rhombohedral YOF, Pd atom occupying an Y lattice site (Pd$_{\mathrm{Y}}$) by DFT (r2SCAN) → distance from the Pd atom to its nearest neighbour, O (charge +1) 1.95 Å, displacement of the Pd atom from the lattice site (charge +1) 0.23 Å, distance from the Pd atom to its nearest neighbour, O (charge 0) 1.92 Å, displacement of the Pd atom from the lattice site (charge 0) 0.84 Å, distance from the Pd atom to its nearest neighbour, O (charge -1) 1.98 Å, displacement of the Pd atom from the lattice site (charge -1) 1.06 Å
hafnon (HfSiO$_{4}$), Pd atom occupying a Hf lattice site (Pd$_{\mathrm{Hf}}$) by DFT (r2SCAN) (remark: this charge state isn't settled) → distance from the Pd atom to its nearest neighbour, O (charge -2) 2.18 Å, displacement of the Pd atom from the lattice site (charge -2) 0.01 Å, distance from the Pd atom to its nearest neighbour, O (charge -3) 2.22 Å, displacement of the Pd atom from the lattice site (charge -3) 0.02 Å, distance from the Pd atom to its nearest neighbour, O (charge -4) 2.21 Å, displacement of the Pd atom from the lattice site (charge -4) 0.58 Å
cubic Sc$_{2}$O$_{3}$ in #206, Pd interstitial defect (Pd$_{\mathrm{i}}$) by DD-RSH-CAM → distance from the Pd atom to its nearest neighbour, O (charge +4) 1.98 Å, distance from the Pd atom to its nearest neighbour, O (charge +3) 2.00 Å, distance from the Pd atom to its nearest neighbour, O (charge +2) 2.16 Å, distance from the Pd atom to its nearest neighbour, O (charge +1) 2.18 Å, distance from the Pd atom to its nearest neighbour, O (charge 0) 2.18 Å